At the ωB97M-V/SMD//B3LYP-D4 level, the aqueous cleavage of the Si-O bond of SiH2(OSiH3)-OSiH3 (a cluster model of hydrogen silsesquioxane) by water (3 further explicit waters, in pure water, associative path) (remark: this method missed its lab check) shows a largest free energy barrier at 25 °C measured from the reactants or any preceding minimum of 76.1 kJ mol⁻¹ and a log10(k_Eyring/s⁻¹) per bond at 25 °C in pure water of -0.5.

According to rev-vdW-DF2, the reaction SiHI* → SiH* + I* on Si-terminated PtSi(011) (axes b < a < c) (remark: this method missed its lab check) has an energy barrier for the surface reaction from the adsorbed initial state of 0.18 eV.

At the scalar-relativistic r²SCAN level, the Co + Lu system (two neutral atoms in free space) (lowest electronic state located, positive if the negative end points away from Lu) shows a dipole moment at a separation of 1.3 Å of 1.34 D, a dipole moment at a separation of 1.4 Å of 1.30 D, a dipole moment at a separation of 1.5 Å of 1.32 D, a dipole moment at a separation of 1.6 Å of 1.32 D, a dipole moment at a separation of 1.8 Å of 1.46 D and a dipole moment at a separation of 2 Å of 1.65 D.

According to PBE0-D3(BJ), the gas-phase reaction Ru(Me-amd)2(CO)2 → Ru(Me-amd)2(CO) + CO (Me-amd: N,N'-dimethylacetamidinato) has an interatomic distance from ruthenium to the carbon atom of the leaving ligand in the reactant of 1.858 angstrom, a cumulative Wiberg-Mayer bond order of the leaving ligand to the remaining fragment of 1.08, a reciprocal of the compliance constant of the bond that breaks of 326 N/m, a QTAIM charge of the leaving ligand in the reactant of -0.18 e and a vertical electronic dissociation energy (unrelaxed fragments) of 249 kJ mol⁻¹.

At the transition-state theory on ωB97M-V//r²SCAN+rVV10 level, the reaction [C2H3O2]* + Ru(dmbd)(CO)3 → [C2H3O2]Ru(dmbd)(CO)2* + CO (Ru(dmbd)(CO)3 = tricarbonyl(2,3-dimethylbutadiene)ruthenium) at a full inhibitor layer of acetic acid (bound by AcOH + OH* → C2H3O2* + H2O; 3.4 per nm²), less one molecule per cell, on amorphous SiO2 with 4.1 OH per 100 Å² of surface (supercell area 1.45 nm², p_gas = 10 Pa) (remark: not checked against measurements; an unconfirmed saddle; one patch of a glass that a learned potential made; the slab has a lower form; with estimated vibrations) shows a log10(r_net / s⁻¹) per site at 150 °C, competing reactions neglected of -12.9, a log10(r_net / s⁻¹) per site at 250 °C, competing reactions neglected of -10.6 and a log10(r_net / s⁻¹) per site at 350 °C, competing reactions neglected of -8.9.

At the scalar-relativistic r²SCAN level, an isolated pair of neutral Ca and Nb atoms (lowest electronic state found, relative to the separate atoms) (remark: not checked against measurements) shows an interaction energy at a separation of 0.6 Å of 842.2 eV, an interaction energy at a separation of 0.7 Å of 513.0 eV, an interaction energy at a separation of 0.8 Å of 316.1 eV, an interaction energy at a separation of 0.9 Å of 194.8 eV, an interaction energy at a separation of 1 Å of 124.5 eV and an interaction energy at a separation of 1.1 Å of 80.91 eV.

According to transition-state theory on optB88-vdW//r²SCAN+rVV10, bis(ethylcyclopentadienyl)ruthenium adsorbed on a full inhibitor layer of ethanol (bound by EtOH → C2H5O* + ½ H2; 6.7 per nm²), less one molecule per cell, on bare W(110) slab (lateral cell area: 1.48 nm²) (remark: not checked against measurements; the reference layer relaxed to a lower form; with estimated vibrations) has a 150 °C rate constant for desorption as the intact molecule, as log10(k/s⁻¹) of 10.6, a 250 °C rate constant for desorption as the intact molecule, as log10(k/s⁻¹) of 12.1 and a 350 °C rate constant for desorption as the intact molecule, as log10(k/s⁻¹) of 13.1.

At the PBEsol ΔSCF on r²SCAN+rVV10 geometries level, a Hf atom (in Cl3Hf; bonded to 3 Cl, and to 2 O of the surface) of the adsorbed product of the step O-H* + HfCl4 → O-HfCl3* + HCl on AlN(10-10) fully covered with Al-OH and N-H groups (one OH per top Al, one H per top N) (areal coverage of 1.08 per square nanometer) (remark: not checked against measurements; the surface is metastable, as it has a lower form; the product may have lower forms; less sure for a transition metal in a compound) shows a ΔBE(Hf 4f7/2) vs. gas-phase HfCl4 (reference Hf bonded to 4 Cl) of -2.61 eV.

At the PBEsol + Boltzmann transport with a constant relaxation time level, Li2Ni12P7 (P-6) (r2SCAN structure) (remark: the same calculation in r2SCAN missed its lab check on Hall coefficients for a constant mean free path; a component's sign depends on the scattering that is assumed; so anisotropic that a polycrystal's value can lie far from the mean) shows an ordinary low-field Hall coefficient R_H for B ∥ a at 295 K (negative for electrons) of 5.87 ×10⁻¹⁰ m³/C, a 295 K low-field ordinary Hall coefficient (B along c, electrons negative, holes positive) of -3.05 ×10⁻¹⁰ m³/C and an ordinary Hall coefficient R_0 in the weak-field limit at 295 K, averaged over directions (negative for electron-like carriers) of 2.90 ×10⁻¹⁰ m³/C.

According to RPBE + defect scattering theory, off-center N on Ru's site in Ru2Al3 (I4/mmm) (remark: not checked against measurements) has an average residual resistivity per at.% over crystal directions, dilute limit of 52.8 μΩ cm per at.%.

According to HSE06 on r²SCAN geometries, an In atom (bonded to 5 O and 1 H; to 6 O without the defect; 2.24 Å from the defect) at an O vacancy holding one H (charge -1; as H on metal; the missing O was bonded to 4 In; nearest metals In at 1.7 Å, In at 2.2 Å, In at 2.3 Å, In at 2.6 Å and In at 3.7 Å) in amorphous In-Ga-Zn oxide (In:Ga:Zn = 5:1:6) (remark: such values missed their lab check, which had only other elements; a learned potential made the glass; it may ionize in a larger cell; metals trap two of the electrons, and in HSE06 such forms are almost never as stable as charge +1) has a ¹¹⁵In quadrupole coupling C_Q (eQV_zz/h) of -186 MHz.

At the DFT (r2SCAN) level, an In atom (bonded to 6 O; 3.91 Å from the defect) at an O vacancy holding two H (charge +2; as one H on metal and a hydroxyl; the missing O was bonded to 3 In and 1 Ga; nearest metals Ga at 1.8 Å, In at 2.3 Å, In at 2.5 Å, In at 2.5 Å and Ga at 3.6 Å) in amorphous InGaZnO_x (In/Ga/Zn molar ratio 2/1/2) (remark: such values missed their lab check, which had only other elements; a learned potential made the glass) shows a ¹¹⁵In quadrupole coupling C_Q (eQV_zz/h) of -130 MHz and a quadrupolar asymmetry of 0.27.

According to RPBE//r²SCAN+rVV10, the etch step (*Si)SiCl3 + HCl(g) → *SiH + SiCl4(g) (HCl breaking the last Si-Si back bond; once the site has reacted with 2 HCl) on Si0.5Ge0.5(100)-(2×1), with one Cl on each dimer atom (1.22 nm² cell) (remark: r2SCAN+rVV10 missed its lab check on barriers; a higher saddle may lie on the way; a lower path may exist; includes the strain of a crowded layer; one random arrangement of the alloy) has an activation energy E_a, referenced to the adsorbed state of 2.22 eV, a transition state energy with respect to the separated reactants of 2.30 eV, a barrier for the reverse step, starting from the adsorbed products of 4.71 eV and a highest overall barrier between any state and a later state, with the desorption step counted of 2.30 eV.

At the DFT-LDA level, magnesium and hafnium co-doped zinc blende AlN, 8.33 at.% Mg and 8.33 at.% Hf on the cation sublattice (zero stress, one Al40Mg4Hf4N48 special quasirandom structure (SQS)) (remark: not checked against measurements) shows an a-axis lattice constant of 4.412 angstrom.

At the RPBE level, Al cluster with 3 atoms on Al(111) (lowest-energy geometry found, no chemical reaction with the support) (remark: the same calculation in r2SCAN+rVV10 missed its lab check) shows a binding energy per atom relative to isolated adatoms (positive = bound) of 0.31 eV, a detachment energy of one atom to an isolated adatom of 0.59 eV, a per-atom energy with the bulk metal as zero of 0.40 eV and an E_b = (E_slab + n E_atom − E_cluster/slab)/n of 2.76 eV.

At the DFT (PBEsol) level, the Al vacancy on Al/Ti-terminated L10 TiAl(101) (ideal cut) (remark: not checked against measurements; its lowest form is Ti vacancy plus Ti on Al's site; may include the magnetism of the slab's underside; uses lower magnetic states in which it wasn't relaxed) shows a 300 °C effective formation energy referred to the bulk crystal at stoichiometry of 1.31 eV.

According to transition-state theory on rev-vdW-DF2//r²SCAN+rVV10, the reaction Cl* + H* → HCl(g) (recombinative desorption) at facing atoms of two dimer rows (Si-Cl and Si-H) on otherwise uncovered silicon (001) surface with 2×1 periodicity (2.36 nm² slab cell) (remark: r2SCAN+rVV10 missed its lab check on barriers; a spin crossing wasn't calculated; a state with two lone dangling bonds may have a lower, spin-polarized form; the products lie above the transition state) has a log10[k(400 °C)/s⁻¹] of 0.2, a log10[k(600 °C)/s⁻¹] of 3.3, a log10[k(800 °C)/s⁻¹] of 5.3 and a log10[k(1000 °C)/s⁻¹] of 6.6.

According to TASK, a near-interface Sb_Si defect on a Si DB site (three N neighbors) in the SiO2/Si3N4 stack (at a depth of 6.8 Å in amorphous Si3N4 from interface 1) (remark: one site in one model; the defect moves or rebonds away from this site; the same calculation in HSE06 missed its lab check) has a (0/-2) charge transition level above the VBM of amorphous Si3N4 of 2.37 eV.

According to RPBE-D3//r²SCAN+rVV10, HCl on the bare (10-10) surface of wurtzite ZnO (coverage 0.75 per nm², reacted: split into Cl (on Zn) and H (on O), 1 Cl-H bond opened) (remark: not checked against measurements) has a reactive adsorption energy from the gas (negative if exothermic) of -2.07 eV.

According to ωB97X-D3(BJ), gaseous Zn(SH)2 (name: bis(sulfanyl)zinc) has a zero-point vibrational energy of 0.495 eV, a lowest harmonic vibrational frequency of 101 1/cm and a highest harmonic vibrational frequency of 2743 1/cm.

According to PBE0-D3(BJ), the gas-phase reaction SeH2 → Se + H2 (remark: not checked against measurements) has a ΔH_rxn at 298 K of 215.5 kJ mol⁻¹ and a ΔrS(298 K, 1 bar) of 88 J/(mol K).

According to r²SCAN + Boltzmann transport with a constant mean free path, BaCu2P4 (Fddd) (r2SCAN structure, axes a < b < c) (remark: not checked against measurements) has a transverse orbital magnetoresistance Δρ/ρ at Bλ = 100 T nm (averaged over three axes) of 1.8 %, a transverse orbital magnetoresistance Δρ/ρ at Bλ = 1000 T nm (averaged over three axes) of 88 %, a longitudinal orbital MR ratio [ρ(B) − ρ(0)]/ρ(0) at Bℓ = 100 T nm, three-axis mean of 0.24 % and a longitudinal orbital MR ratio [ρ(B) − ρ(0)]/ρ(0) at Bℓ = 1000 T nm, three-axis mean of 5.8 %.

According to PBE0-D3(BJ)//ωB97X-D3(BJ), the gas-phase reaction RuO4 + B(OH)(OSiH3)2 → RuO3(OB(OSiH3)2)(OH) (second reactant: a molecular model of boron's hydroxyl; surface modeled: silica) (remark: not checked against measurements; a species has a lower, rearranged form) has a Δ_rH(298 K) of 110.3 kJ mol⁻¹.

At the ωB97M-V//ωB97X-D3(BJ) level, the gas-phase ion-pair formation e⁻ + iPr-fmd → (CH3)2CHNCHN⁻ + iPr⁺ + e⁻ (parent molecule: the neutral radical of the N,N'-diisopropylformamidinato ligand) (remark: not checked against measurements) shows a thermodynamic threshold energy at 0 K of 8.57 eV.